DFT results

With DFT (PBEsol), we obtain for the (10-10) surface plane of Co₂Ga₂Ge (P-3m1) (6.8-Å-thick slab) a surface energy per unit area of 1.96 J/m².